Calculated properties

surface-fluorinated monoclinic HfO2(001) bearing 7.6 bridging fluorine atoms per square nanometer, C atom (bonded to 3 H and N; one of 6 alike) of intact adsorbed HfCp(NMe2)3, at a coverage of 0.95/nm²; HSE06 ΔSCF on r2SCAN+rVV10 geometries (remark: its lab check passed, but had no case like this; one of several forms of this termination; the surface is metastable, as it has a lower form); C 1s BE (vs. E_vac of the adsorbate-free surface, one-point calibration to experiment) 290.73 eV
β-Si3N4(0001) with 6.0 OH and 6.0 NH per nm², C atom (bonded to 3 H and Al; one of 3 alike) of intact adsorbed AlMe3, coverage 0.67 per nm²; PBEsol ΔSCF on r2SCAN+rVV10 geometries (remark: its lab check passed, but had no case like this; the surface is metastable, as it has a lower form); C 1s BE (vs. E_vac of the adsorbate-free surface, one-point calibration to experiment) 288.55 eV
(100)-oriented Si0.5Ge0.5 with a bare surface (tilted dimers, p(2×2) superstructure), C atom (bonded to 2 H, O and C) of intact adsorbed EtOH, at a coverage of 0.82/nm²; HSE06 ΔSCF on r2SCAN+rVV10 geometries (remark: one random arrangement of the alloy; less sure, as electrons probably drifted into a level that the hole pulls down); C 1s BE (vs. E_vac of the adsorbate-free surface, one-point calibration to experiment) 292.20 eV
hydroxyl-terminated α-Al2O3(0001) at a bridging OH coverage of 15.3 nm⁻², C atom (in C4H10AlO3; bonded to 2 H, O and C) of the adsorbed product of the step O-AlEt2* + O3 → O-AlEt(CH2CH2-OOOH)* (earlier: AlEt3 monomer binds at O-H and loses Et as C2H6), at a coverage of 0.73/nm²; HSE06 ΔSCF on r2SCAN+rVV10 geometries (remark: its lab check passed, but had no case like this; the product may have lower forms); C 1s BE (vs. E_vac of the adsorbate-free surface, one-point calibration to experiment) 290.48 eV
dried amorphous SiO2 surface with strained, exposed Si and a free OH density of 1.4 nm⁻², C atom (bonded to H, 2 C and Mo; one of 12 alike) of intact adsorbed Mo(C6H6)2, at a coverage of 0.69/nm²; HSE06 ΔSCF on r2SCAN+rVV10 geometries (remark: its lab check passed, but had no case like this; one small patch, and a learned potential made the glass; the surface is metastable, as it has a lower form); C 1s BE (vs. E_vac of the adsorbate-free surface, one-point calibration to experiment) 291.22 eV
In2O3(111) (bixbyite, clean surface), C atom (bonded to 3 H and C; C-C 1.52 Å) of intact adsorbed iPrOH, at a coverage of 0.56/nm²; HSE06 ΔSCF on r2SCAN+rVV10 geometries; C 1s BE (vs. E_vac of the adsorbate-free surface, one-point calibration to experiment) 290.18 eV
H–Ge(100)(2×1) with one Ge–H bond per dimer atom, C atom (in C4H12NSi; bonded to 2 H, N and C; one of 2 alike) of the adsorbed product of the step Ge-H* + SiH2(NEt2)2 → Ge-SiH2(NEt2)* + HNEt2, at a coverage of 0.78/nm²; r2SCAN ΔSCF on r2SCAN+rVV10 geometries (remark: its lab check passed, but had no case like this; the product may have lower forms); C 1s BE (vs. E_vac of the adsorbate-free surface, one-point calibration to experiment) 290.53 eV
fluorinated hexagonal (wurtzite) ZnO(10-10) with a surface F density of 11.9 nm⁻², C atom (in C2H6Al; bonded to 3 H and Al, and to Zn of the surface) of reacted AlMe2Cl (split into C2H6Al (on F, O and Zn) and Cl (on Zn)), at a coverage of 0.75/nm²; PBEsol ΔSCF on r2SCAN+rVV10 geometries (remark: its lab check passed, but had no case like this; the surface is metastable, as it has a lower form; other products may be lower); C 1s BE (vs. E_vac of the adsorbate-free surface, one-point calibration to experiment) 290.19 eV